PBE+D3(BJ) run on TaWS4 (space group P-6m2), antimony substituting for tungsten, on 1 of 4 sublattice sites (remark: doubtful) finished: D(E) averaged from about 0.4 eV below to about 0.4 eV above E_F = 0.444 states/eV per atom
GGA-PBE run on Ba2SbVO6 (space group P4/mmm), neutral interstitial hydrogen atom, supercell size: 30 atoms finished: D(E) averaged from about 0.4 eV below to about 0.4 eV above E_F = 0.232 states/eV per atom, spin polarization near the Fermi level = 81.71 %, net spin magnetic moment per cell = 4.551 μB, maximum site-projected spin moment = 1.368 μB
GGA-PBE run on C16 Zr2Ni (space group I4/mcm) finished: D(E) averaged from about 0.4 eV below to about 0.4 eV above E_F = 1.169 states/eV per atom
r²SCAN run on ThCr2Si2-type BaPd2As2 (space group I4/mmm) (remark: doubtful: the average over energy may be far from the value at the Fermi level itself, and can even change the other way) finished: D(E) averaged from about 0.4 eV below to about 0.4 eV above E_F = 0.491 states/eV per atom